Simulation summary

compound & space group & system & method & kink relaxation energy (unrelaxed minus relaxed) [meV] & number of missing neighbors within 3.28 Å per kink, in excess of those of the straight step \\
\hline
W & Im$\bar{3}$m & kink in a ledge lying along [$\bar{1}$11] on the (211) surface plane, from the unreconstructed (15 7 10) vicinal surface, kink spacing 8.2 Å, terrace width 11.7 Å & DFT (PBEsol) & 199 & 1.33 \\